Computed values

freestanding (110)-oriented monoclinic ZrO₂ (P21/c) thin film with a thickness of 4 cation layers, pristine surface by HSE06 on r2SCAN+rVV10 geometries (remark: not checked against measurements) => surface energy σ (mean of both faces) 1.31 J/m², relative energy ΔE referenced to monoclinic P21/c bulk 786.0 meV per cation, size of the vacuum-level shift from one face to the other 0.00 eV
freestanding MgO thin film with (110) surfaces and 10 cation layers derived from the Fm-3m rocksalt structure, 2×2 slab, coverage of 2 HCl per 50 Å² on each face by one-shot HSE06 on r2SCAN+rVV10 orbitals and geometries (remark: not checked against measurements) => surface energy σ (mean of both faces, relative to the crystal and free HCl at 0 K) 0.53 J/m², energy relative to the bulk rock salt (Fm-3m) phase and free HCl at 0 K 81.3 meV per cation, reaction energy per HCl taken up by the bare film (negative if exothermic) -2.916 eV
a free-standing (110) film of 6 cation layers cut from tetragonal (P42/nmc) Hf0.5Zr0.5O2, indexed on a 3.6 × 3.6 × 5.2 Å cell, Hf and Zr in alternate planes, with 1 × (O replaced by NH) on each face per 26 Å² cell by HSE06 on r2SCAN+rVV10 geometries (remark: not checked against measurements; it may have no barrier to the lower form; only metastable) => surface energy σ (mean of both faces, relative to the crystal and free NH3 and H2O at 0 K) 2.32 J/m², formation energy relative to bulk monoclinic P21/c and gas-phase NH₃ and H₂O at 0 K 757.0 meV per cation, E_sub per O replaced by NH (referenced to the clean slab, NH₃ consumed, H₂O formed, negative if favored) 0.829 eV
a free-standing (101) film of 8 cation layers cut from polar orthorhombic (Pca21) HfO2, polar axis c, with 1 × (O replaced by N on the positive face and O replaced by F on the negative face) per 36 Å² cell by HSE06 on r2SCAN+rVV10 geometries (remark: not checked against measurements) => surface energy σ (mean of both faces, relative to the crystal and free HF and NH3 and H2O at 0 K) 1.79 J/m², energy relative to the bulk monoclinic (P21/c) phase and free HF and NH3 and H2O at 0 K 581.3 meV per cation, parent-crystal ΔE vs. bulk monoclinic (P21/c) 72.4 meV per cation, energy change from the bare film (per pair of charges put on the faces, taking up HF and NH3 and giving off H2O, negative if favorable) -0.596 eV, vacuum level of the positively polarized surface relative to the negatively polarized surface -0.73 eV, ionization energy shift with respect to the bare film (referenced to the bulk band edge, average of both faces) 0.46 eV
elemental lead(3 3 2) slab [Fm3̄m, cubic], vicinal to (111), no surface reconstruction by r2SCAN+rVV10 on rescaled PBEsol geometries (remark: not checked against measurements) => surface energy σ 0.49 J/m² [measured: Pb (Fm-3m): mean surface energy = 0.56 J/m² (generally measured just below melting point)]
3-cation-layer α-Ga₂O₃(011̄2) slab (corundum, R3̄c) in vacuum, hkl relative to a 5.0 Å × 5.0 Å × 13.4 Å cell, unpassivated by HSE06 on r2SCAN+rVV10 geometries (remark: not checked against measurements) => surface energy σ (mean of both faces) 1.48 J/m², energy relative to the bulk β (C2/m) phase 889.3 meV per cation, energy of the crystal that it was cut from relative to the bulk β (C2/m) phase 73.3 meV per cation, size of the vacuum-level shift from one face to the other 1.50 eV
free-standing (100)-cut slab of Pbca TiO₂ (brookite) containing 5 layers of metal atoms, hkl relative to a 9.2 Å × 5.4 Å × 5.1 Å cell, unpassivated by r2SCAN+rVV10 (remark: not checked against measurements) => surface energy σ (mean of both faces) 1.39 J/m², size of the vacuum-level shift from one face to the other 0.17 eV
Rh₂Si(1 1 1) slab [Pnma, orthorhombic], outer planes as cut: Rh/Rh/Rh/Rh at depths of 0.0/0.1/0.3/0.5 Å, axes: 5.5 × 3.9 × 7.4 Å by RPBE//rev-vdW-DF2 (remark: not checked against measurements) => surface energy σ (at mid-range chemical potentials) 1.89 J/m²
HfSi [Pnma], (111) surface, outer planes as cut: Hf/Si/Si/Hf at depths of 0.0/0.7/1.0/1.7 Å, axes: 6.9 × 3.8 × 5.2 Å by r2SCAN+rVV10//rev-vdW-DF2 (remark: not checked against measurements) => surface energy σ 2.56 J/m²
free-standing (110) film of 10 cation layers cut from zinc blende (F-43m) AlN, indexed using lattice parameters 4.4, 4.4 and 4.4 Å, 2×2 simulation cell, 5 H₂O per 54 Å² added to each of the two surfaces by r2SCAN on r2SCAN+rVV10 geometries (remark: the same calculation in r2SCAN+rVV10 missed its lab check) => surface energy σ (mean of both faces, relative to the crystal and free H2O at 0 K) -1.64 J/m², reaction energy per H₂O taken up by the bare film (negative if exothermic) -2.816 eV
AlCu(1 0 0) slab [C2/m, monoclinic], outer planes as cut: Al/Cu/Cu/Al at depths of 0.0/0.9/1.0/1.9 Å, axes: 12.1 × 4.1 × 6.9 Å by RPBE//rev-vdW-DF2 (remark: not checked against measurements) => surface energy σ 1.37 J/m²
elemental ruthenium(202̄1) slab [P6₃/mmc, hexagonal], vicinal, unreconstructed, terrace plane: (101̄0), terrace termination: short d_12, edge termination: 2nd lowest PBEsol energy, min. CN: 6 (Ru) by LDA on rescaled PBEsol geometries (remark: not checked against measurements) => surface energy σ 4.01 J/m²
dinickel silicide(1 0 0) slab [Pnma, orthorhombic], outer planes as cut: Ni/Ni/Si/Si at depths of 0.0/0.6/0.9/1.2 Å, axes: 5.0 × 3.7 × 7.0 Å by r2SCAN+rVV10//rev-vdW-DF2 (remark: not checked against measurements) => surface energy σ 2.28 J/m²